Calculated properties

PBEsol run on Al2CuCoIr2Ti2 (No. 115), magnetic ordering: 120° spiral finished: mean nearest-neighbour distance = 2.588 Å
r2SCAN run on Fe2CaSi2 (No. 139), -3% uniaxial deformation along [001], cell otherwise fixed finished: average DOS within approximately ±0.2 eV of the Fermi level = 0.420 states/eV per atom, spin polarisation in the vicinity of the Fermi level = 46.17 %, largest local spin magnetic moment μ_spin = 2.198 μB
r²SCAN+rVV10 run on MoHf2S6 (No. 148), at p = 2 GPa (remark: doubtful) finished: average DOS within approximately ±0.2 eV of the Fermi level = 0.328 states/eV per atom
r2SCAN run on BiMnCa2O6 (No. 12) finished: formation enthalpy = -2.3 eV per atom